First-principles data

When monoclinic Zn6CuRuCaSr (Cm) is calculated with GGA-PBEsol (remark: doubtful: the cell and its end members may not have kept one structure), the Sr2RuCuZn6–Ca2RuCuZn6 mixing energy (C2/m endmembers as reference) is 1.152 meV per atom.